Calculated properties

When the ligand transfer F* + GeCl4 → Cl* + GeFCl3, which hands Cl to a top Zn atom (originally bonded to 4 F and 1 O) on fluorinated wurtzite ZnO(10-10) with 11.9 F/nm² (in-plane supercell area: 1.34 nm2) is calculated with ωB97M-V//r2SCAN+rVV10 (remark: not checked against measurements; the surface is metastable, as it has a lower form), the energy of the deepest well located, relative to the separated reactants is -1.19 eV and the reaction energy from the most strongly bound state found to the separated products is 0.76 eV.
We ran r2SCAN+rVV10 on the ligand transfer F* + Sn(CH3)4 → CH3* + SnF(CH3)3, which hands CH3 to a top Hf atom (originally bonded to 6 F) on HfF4 (100) surface (in-plane supercell area: 1.52 nm2) (remark: not checked against measurements) and found that its energy of the deepest well located, relative to the separated reactants is -0.82 eV and its reaction energy from the most strongly bound state found to the separated products is 1.98 eV.